Calculated properties

Calculations on LaGaO2 (R-3m) with r2SCAN yield a total magnetic moment per atom of 0.00 Bohr magnetons per atom.
With r2SCAN, we obtain for Cr$_{2}$Si (I4/mmm) a total magnetic moment per atom of 0.00 Bohr magnetons per atom.
Calculations on KTiCd$_{5}$ (P$\bar{1}$) with r2SCAN yield a total magnetic moment per atom of 0.00 Bohr magnetons per atom.
Calculations on Ni3Cu3Te (P3) with r2SCAN (remark: the magnetic order is undecided) yield a total magnetic moment per atom of 0.00 Bohr magnetons per atom.
Calculations on calcium fluoride (CaF$_{2}$) (P$\bar{6}$2m) with r2SCAN yield a total magnetic moment per atom of 0.00 Bohr magnetons per atom.
Calculations on W$_{6}$Ge (C2/m) with r2SCAN yield a total magnetic moment per atom of 0.00 Bohr magnetons per atom.
Calculations on NbMo$_{7}$Si$_{16}$ (P4/mmm) with r2SCAN yield a total magnetic moment per atom of 0.00 Bohr magnetons per atom.
Calculations on Mg$_{2}$CoO$_{4}$ (P4$_{1}$22) with r2SCAN+U yield a total magnetic moment per atom of 0.00 Bohr magnetons per atom.